First-principles data

Cs3Bi3SnS8 (R-3m) by r²SCAN+rVV10 shifted to the HSE06 gap → static index of refraction (electronic only) 2.56, electronic contribution to the dielectric constant 6.58, index of refraction n for 589 nm light 2.80, Δn (long-wavelength limit) 0.214, optical birefringence at 589 nm 0.311, photon energy at which the direct absorption coefficient reaches 1 μm⁻¹ 2.46 eV